Computed values

When an O atom (of a hydroxyl; neighbours Ga at 1.94 Å (which has 5 O), Ga at 2.00 Å (5 O); H at 0.971 Å; 0.97 Å from the defect) at an O vacancy holding two H (charge +2; as one H on metal and a hydroxyl; the missing O was bonded to 1 In, 1 Ga and 2 Zn; nearest metals Ga at 1.7 Å, Zn at 2.1 Å, Zn at 2.3 Å, In at 2.8 Å and Ga at 3.5 Å) in a-In–Ga–Zn–O with cation ratio In:Ga:Zn = 1:3:2 is calculated with HSE06 ΔSCF on r2SCAN geometries (remark: a learned potential made the glass; without the cell's charged background, about 0.2 eV higher per unit of positive charge), the O 1s BE shift vs. mean O BE of the defect-free film is 2.18 eV.
We ran HSE06 on r2SCAN geometries on an O atom (bonded to 1 Ga and 3 Zn; 3.54 Å from the defect) at an O vacancy (charge +2; the missing O was bonded to 2 In and 2 Zn; nearest metals In at 2.2 Å, Zn at 2.2 Å, Zn at 2.2 Å, In at 2.3 Å and Zn at 3.6 Å) in amorphous In-Ga-Zn oxide (In:Ga:Zn = 5:1:6) (remark: such values missed their lab check; a learned potential made the glass; includes a lasting rearrangement of the glass) and found that its C_Q (e²qQ/h) of ¹⁷O is -2.97 MHz.
We ran RPBE ΔSCF on r2SCAN+rVV10 geometries on a Cu atom (in C10H14CuO4; bonded to O and C, and to 3 Mo of the surface) of the adsorbed product of the step Cu(acac)2 → Cu(acac)* + acac* on bare Mo(110) surface (θ = 0.89 nm⁻²) (remark: its lab check passed, but had no case like this; its calibration, in a metal, may not carry over; the product may have lower forms; less sure for a transition metal in a compound) and found that its binding energy of the Cu 2p3/2 photoemission line (zero at the Fermi level, calibrated using one measured line) is 932.69 eV.
When an unsupported 8-cation-layer (001) slab cleaved from ferroelectric o-HfO2 (Pca21) (polar c axis, bare surfaces, positive and negative faces defined by the polarization before relaxation) is calculated with r2SCAN+rVV10 (remark: not checked against measurements; the film left that phase as it relaxed, and what it became depends on the search), the average bond length of 2-fold coordinated O at the negative polar surface is 2.03 Å, the avg. O Bader charge (bound to 2 cations, negative polar face) is -1.28 e, the average bond length of 3-fold coordinated O at the negative polar surface is 2.04 Å, the avg. O Bader charge (bound to 3 cations, negative polar face) is -1.27 e, the average bond length of 4-fold coordinated O at the negative polar surface is 2.23 Å and the avg. O Bader charge (bound to 4 cations, negative polar face) is -1.36 e.
When the gas-phase EI fragmentation pathway InBr3 + e⁻ → InBr2 + Br⁺ + 2e⁻ is calculated with PBE0-D3(BJ)//ωB97X-D3(BJ) (remark: not checked against measurements), the 0 K thermochemical threshold energy is 14.85 eV.
When NH2 adsorbed on Ru(0001) precovered with 2.0 tmm per nm² (1.02 nm² cell, tmm: trimethylenemethane) is calculated with RPBE//rev-vdW-DF2 (remark: the same calculation in rev-vdW-DF2 missed its lab check on clean surfaces), the energy of formation from NH3(g) and H2(g) is -0.03 eV and the coverage-induced change in adsorption energy from the clean surface (positive if weaker) is 0.15 eV.
We ran DD-PBE0 on N_O in amorphous In-Ga-Zn-O (In:Ga:Zn = 1:2:1) (at the oxygen site whose three bonds to gallium measured 1.82, 1.85 and 2.09 Å before defect formation) (remark: a learned potential made the glass; not checked against measurements, and a related check on crystals missed; one site in one model; includes a lasting rearrangement of the glass) and found that its (+1/-1) level's depth below the conduction band minimum is 1.00 eV and its (+1/-1) level relative to the valence band maximum is 2.63 eV.
We ran rev-vdW-DF2 on the reaction Ti(C2H5)CpCl2* + H* → TiCpCl2* + C2H6* on Al-terminated Al3Ti(110) (remark: the barrier may be far too high, as the path may not begin at the reactant's lowest pose; the path may not begin at the reactant's pose) and found that its r(Ti···C) of the scissile bond in the transition structure is 2.37 Å, its r(C···H) of the newly forming bond in the transition structure is 1.58 Å, its absolute value of the transition-state imaginary frequency, frozen slab is 890 1/cm, its Bader charge on the adsorbate in the transition state (net) is -1.19 e and its zero-point vibrational energy correction to the forward reaction barrier is 0.07 eV.
When a Ga atom (bonded to 4 O; 3.78 Å from the defect) at an O vacancy (charge +2; the missing O was bonded to 2 In and 1 Ga; nearest metals In at 2.3 Å, In at 2.3 Å, Ga at 2.4 Å, Zn at 2.6 Å and Zn at 3.4 Å) in a-In–Ga–Zn–O with cation ratio In:Ga:Zn = 4:2:3 is calculated with DFT (r2SCAN) (remark: not checked against measurements; a learned potential made the glass; without the cell's charged background, about 0.2 eV higher per unit of positive charge; with the core hole its sign may differ), the Ga 1s XPS binding energy shift (initial-state approximation) referenced to the mean of all Ga sites in the defect-free film is 0.14 eV and the initial-state Ga 1s core-level shift (CLS) from the same atom's binding energy in the pristine structure is -0.07 eV.
When W(C2H4)F5 adsorbed on W(110) is calculated with rev-vdW-DF2 (remark: this method missed its lab check; a bond is so stretched that an adsorbate may be little more than its pieces), the E_f (vs. W(s), CH4(g), HF(g), H2(g)) is -3.07 eV.
When the gas-phase dissociative ionization e⁻ + GaH2F → GaH2⁺ + F + 2 e⁻ is calculated with PBE0-D3(BJ)//ωB97X-D3(BJ) (remark: not checked against measurements), the 0 K thermochemical threshold energy is 12.56 eV.
When the reaction Cl* + H* → HCl(g) (recombinative desorption) at an adatom and the nearest rest atom (Ge-Cl and Ge-H) on otherwise clean Si(111)-2×2 with adatoms (1.54 nm² cell) is calculated with RPBE//r2SCAN+rVV10 (remark: r2SCAN+rVV10 missed its lab check on barriers), the Ea is 1.79 eV and the reverse barrier height with respect to the products in their adsorbed state is 0.16 eV.